Formula & Space group & Method & Result \\
\hline
Ti2NiAu & No. 99 & HSEsol & bulk modulus K 173 GPa \\
WMoRuPt & No. 40 & SevenNet-0 (machine-learned potential) & lowest q = 0 optical phonon frequency ν_opt (minus sign if imaginary) 51.15 1/cm \\
LiNbRhGa & F-43m & PET-MAD-S 1.6+D3(BJ) (machine-learned potential) & lowest q = 0 optical phonon frequency ν_opt (minus sign if imaginary) 197.6 1/cm; Tr(κ_L)/3 at 300 K 17.03 W/m-K; isotropic average of the lattice thermal conductivity tensor at 300 K in the absence of isotopic disorder 17.45 W/m-K \\
SnSi3 & P3m1 & DFT-PBEsol & V/N 23 A^3/atom \\